According to DFT-PBEsol, Au4AgSn3 (space group Pmm2) (uniaxially strained by +1% along [001]) has a density of electronic states g(E) within roughly 0.2 eV on either side of the Fermi level of 0.386 states/eV per atom.

According to r2SCAN+D3(BJ), Ga3TeSe2 (space group Cm) (-0.5% biaxial strain in the (001) plane) has an a of 16.51 Å, a unit cell dimension b of 3.852 Å, a unit cell dimension c of 12.31 Å, a crystal density of 5.183 g cm⁻³, a mean nearest-neighbour (NN) spacing of 2.470 Å and a minimum first-shell distance around Te of 2.622 Å.

According to DFT-r2SCAN, YSbO3 (space group R3m) has a frequency of the lowest Γ-point optical mode (negative values denote imaginary frequencies) of 151.7 cm-1, an average lattice thermal conductivity at 300 K of 7.274 W/(m·K), a κL perpendicular to c at 300 K of 8.162 W/(m·K), a c-axis phonon thermal conductivity κph at T = 300 K of 5.497 W/(m·K) and an average lattice thermal conductivity of the isotopically pure crystal at 300 K of 7.296 W/(m·K).

At the rVV10 level, Sb3GaSeS3Te2 (space group Cm) shows a ΔEf of -0.30 eV atom⁻¹.

At the DFT-PBEsol level, V2S3 (space group R-3c) (at 6 gigapascals) shows a density of electronic states g(E) within roughly 0.2 eV on either side of the Fermi level of 0.408 states/eV per atom.

According to HISS, TiCu2Ga (space group F-43m) has a V/N of 13.5 A^3/atom.

At the SG4 level, Hf2Mo3VC6 (space group P3m1) shows a density of electronic states g(E) within roughly 0.4 eV on either side of the Fermi level of 0.438 states/eV per atom.

At the DFT-r2SCAN level, MgS (space group F-43m) shows a Γ-point frequency of the computational cell's topmost phonon branch of 346.5 cm-1.

At the DFT-HSE06 level, FeTl3 (space group P4_2/mnm) shows a highest spin moment of any atom of 3.194 Bohr magnetons.

At the DFT (LDA) level, TiZn2Ge (space group P4/mmm) (same cell size and shape as HfZn2Ge) shows a calculated energy gap of 0.00 eV.

At the r2SCAN+D3(BJ) level, BaO3 (space group Aea2) (at 2.5 gigapascals) shows a V/N of 15.8 A^3/atom.

At the DFT (LDA) level, Au2Al2Se3Te (space group C2) shows a V/N of 24.2 A^3/atom.

At the DFT-PBEsol level, Sn2SSe3 (space group C2) shows a frequency of the lowest Γ-point optical mode (negative values denote imaginary frequencies) of 29.61 cm-1.

At the DFT-HSE06 level, AlSn2GeC3N (space group Pm) shows a Γ-point frequency of the computational cell's topmost phonon branch of 744.3 cm-1 and an energy of mixing ΔE_mix (reference states: AlSn3C3N and AlGe3C3N, both in space group Pm) of 3.515 meV atom⁻¹.

At the DSH level, Zr3SSe5 (space group P3m1) shows a calculated energy gap of 1.15 eV.

According to DFT-PBEsol, Be3MgSeTe3 (space group R3m) (-2.4% uniaxial strain along [0001], other dimensions held) (remark: without LO-TO splitting) has a highest phonon wavenumber at q = 0 (without LO–TO splitting) of 555 cm-1.

At the DFT-HSE06 level, matlockite-type BaFI (space group P4/nmm) shows a calculated energy gap of 5.23 eV.

According to r2SCAN+rVV10+SOC, ZnCd2Hg3Te6 (space group P3m1) has a V/N of 33.4 A^3/atom.

At the PET-OMat-S (machine-learned potential) level, Cs2PuBr6 (space group P-3m1) shows a V/N of 41.0 A^3/atom.

At the DFT-PBEsol level, LiAgAl2Te4 (space group I-4) shows a V/N of 29.6 A^3/atom.

At the DFT-HSE06 level, CaSnO3 (space group R-3) (uniaxially strained by -1% along [11-20]) shows a frequency of the lowest Γ-point optical mode (negative values denote imaginary frequencies) of 158.5 cm-1.

According to optPBE-vdW, Na2ScInBr6 (space group R3) (remark: without LO-TO splitting) has a highest phonon wavenumber at q = 0 (without LO–TO splitting) of 224 cm-1.

At the evGW@r2SCAN level, SiTe (space group Cmc2_1) ((010) in-plane biaxial strain of -1%) shows a calculated energy gap of 1.24 eV. Experiment gives unstrained SiTe (amorphous) an optical gap of 1.24 eV (mobility edge to mobility edge transition, pump-probe reflectivity).

According to PBEsol+U, Mg2CdZnTe3Se (space group Pmm2) has an effective mass of electrons of 0.13 m_0.